Simulation summary

At the r2SCAN level, a (100) slab of Sn2ZnBeAs4 (No. 121) (thickness t = 8.7 Å) shows a mean NN distance of 2.399 Å, a z_max − z_min of the slab's atomic positions of 7.778 Å and a shortest interatomic distance of 2.278 Å.

According to r2SCAN, a (110) slab of AlYC (No. 63) (thickness t = 9.7 Å) has a mean NN distance of 2.127 Å, a z_max − z_min of the slab's atomic positions of 8.795 Å and a shortest interatomic distance of 1.959 Å.

According to PBEsol, Si-site As (3-fold site) in Ni2Hf2Si3 (No. 11) (1/12 substitution) has an energy of substitution of 0.85 eV.

According to HSE06, TiCaF6 (No. 166) has a calculated electronic band gap of 6.54 eV.